Simulation summary

The reaction Ge2H6 → GeH2(GeH3)* + H* on amorphous HfO2 with 6.7×10¹⁴ OH/cm² (1.19 nm² supercell) was studied in r2SCAN+rVV10 (remark: one patch of a glass that a learned potential made; other bonds change too), where its Ge-O distance at the transition state (a bond that the reaction forms) equals 1.94 Å, its H-Hf distance at the transition state (a bond that the reaction forms) equals 1.99 Å, its Ge-H distance at the transition state (a bond that the reaction breaks) equals 2.05 Å and its lower bound on the transition state's imaginary frequency equals 36 cm-1.